Simulation summary

When Mg3Sc4Al [P4/mmm] is calculated with SevenNet-0 (machine-learned potential), the softest optical mode frequency at q = 0 (negative if unstable) is 74.01 1/cm.
When Ba2Sc3GaO8 [P3, no. 143] is calculated with r2SCAN, the electron band mass is 0.51 m_e.
When CaZrPb2O6 [F-43m, no. 216] (on the lattice of CaTiPb2O6) is calculated with HSE06, the calculated smallest valence-to-conduction band gap at the same k-point is 4.593 eV and the median photon energy of the optical transitions is 8.672 eV.
We ran vdW-DF2 on Ag7Bi3 [C2/m, no. 12] and found that its electronic density of states near the Fermi level (within about 0.2 eV) is 0.355 states/eV per atom.
We ran r²SCAN+rVV10 on bcc Sr (+1.5% biaxial strain in the (111) plane) and found that its electronic density of states near the Fermi level (within about 0.2 eV) is 1.564 states/eV per atom, its mean carrier speed at the Fermi energy is 2.938 10⁵ m/s, its energy difference ΔE with respect to the unstrained lattice is 2.498 meV atom⁻¹ and its average in-plane stress (σ_xx + σ_yy)/2 (tensile > 0) is 0.404 GPa.
We ran mBEEF on C3H6N10O3 [P1, no. 1] (at 2 GPa) and found that its reciprocal of the direction-averaged inverse hole effective mass is 1.926 m_e.
We ran PBEsol on Co5Cu [P2/m, no. 10] (+3% biaxial strain in the (010) plane) and found that its distance from Co to its farthest first-shell neighbor is 2.560 Å and its strain component in the direction normal to (010) is -1.858 %.
When Sr4Au3Sb [I4/mmm, no. 139] (+1% biaxial strain in the (001) plane) is calculated with HSE12s+SOC, the calculated band-gap energy is 0.00 eV.
We ran CHGNet 0.3.0 (machine-learned potential) on LiSmPd2P2 [P-3m1, no. 164] (-2.4% uniaxial strain along [1-100]) and found that its energy difference ΔE with respect to the unstrained lattice is 1.848 meV atom⁻¹ and its applied uniaxial stress (σ > 0 for tension) is -1.529 GPa.
We ran HSE06 on Sn4Ge4SeSTe6 [Pm, no. 6] and found that its a is 7.344 Å, its lattice parameter b is 4.242 Å, its lattice constant c is 14.85 Å, its volumetric mass density is 5.972 g cm⁻³, its mean distance to the closest neighbouring atom is 2.850 Å and its lattice parameter β (conventional cell) is 99.43 °.
We ran HSE06 on Ag3TaSSe3 [R3m, no. 160] (-2% biaxial strain in the (11-20) plane) and found that its calculated band-gap energy is 2.49 eV.
When LaPtAlGe [Cmcm, no. 63] is calculated with r2SCAN, the volume per atom is 21.1 A^3/atom.
When MgO is calculated with LDA, the calculated band-gap energy is 4.61 eV. When it is measured, the band gap is 7.8 eV (rock-salt, approximate).
We ran r²SCAN+D3(BJ) on Hf3PtS4Te4 [P2/m, no. 10] (+3% biaxial strain in the (100) plane) and found that its volume per atom is 27.4 A^3/atom.
We ran PET-OMat-S (machine-learned potential) on RbZnCrF6 [P312] and found that its bulk modulus B is 34 GPa.
We ran HSE06+D3(BJ) on C5H8NO3PS [P2_1/c, no. 14] (at 1.5 GPa) (remark: without LO-TO splitting) and found that its highest optical phonon frequency at Γ is 3256 1/cm.
When TaRhCoZn [F-43m] is calculated with WC (remark: doubtful: the smearing may have much effect on the result), the near-E_F spin polarization is 12.55 % and the largest on-site spin moment is 0.259 μB.
When Mg3Zr2TaZn3Sn3 [P-1, no. 2] (P-1 order with 44% unlike pairs) is calculated with HSE06, the electronic density of states near the Fermi level (within about 0.4 eV) is 0.344 states/eV per atom.
When C2H6Cl2STe [P21] is calculated with PBEsol, the electron band mass is 2.27 m_e.
When K2NaTa3O9 [P-3m1, no. 164] (-0.8% biaxial strain in the (0001) plane) is calculated with PBEsol, the energy difference ΔE with respect to the unstrained lattice is 1.974 meV atom⁻¹ and the average in-plane stress (σ_xx + σ_yy)/2 (tensile > 0) is -2.826 GPa.
We ran HLE16 on Ba2Au4Sn2SeS5Te2 [P1] (on the lattice of Ba2Ag4Sn2SeS5Te2) and found that its calculated band-gap energy is 0.85 eV.
We ran MACE-MPA-0 (machine-learned potential) on MnFeNi6 [P4/mmm, no. 123] and found that its bulk modulus B is 200 GPa.
We ran r2SCAN on Ag2SiS3 [Cc, no. 9] and found that its calculated smallest valence-to-conduction band gap at the same k-point is 1.882 eV.
We ran PBEsol on LiSnCl3 [P1] and found that its θ_D from the mean sound velocity is 149.5 K.
When RuAu7 [Fm-3m, no. 225] (on the lattice of RuIr7) is calculated with WC, the electronic density of states near the Fermi level (within about 0.2 eV) is 0.659 states/eV per atom and the largest on-site spin moment is 0.000 μB.
When IrRh6In [P4/mmm, no. 123] is calculated with r2SCAN, the electronic density of states near the Fermi level (within about 0.2 eV) is 0.848 states/eV per atom.
When V2TaMn3 [P4/mmm, no. 123] is calculated with r2SCAN, the electronic density of states near the Fermi level (within about 0.2 eV) is 0.292 states/eV per atom.
When Fe4IrAl5 [P4/mmm, no. 123] is calculated with PET-OMat-S (machine-learned potential) (remark: without LO-TO splitting), the highest optical phonon frequency at Γ is 389 1/cm.
We ran r2SCAN on MnZrO3 [R3c, no. 161] (+1.5% biaxial strain in the (0001) plane, other dimensions held) and found that its calculated smallest valence-to-conduction band gap at the same k-point is 2.980 eV.
When Au2AlGaO4 [R-3m, no. 166] is calculated with PBEsol, the bulk modulus B is 183 GPa.
We ran SevenNet-l3i5 (machine-learned potential) on Ti2V4Pd3 [Fmm2, no. 42] (+3% shear strain between [010] and [001]) and found that its energy difference ΔE with respect to the unstrained lattice is 2.420 meV atom⁻¹ and its shearing stress is 1.751 GPa.
When MnIrZn4 [C2/m] (+0.5% uniaxial strain along [100]) is calculated with HSE06, the electronic density of states near the Fermi level (within about 0.4 eV) is 0.164 states/eV per atom and the largest on-site spin moment is 4.261 μB.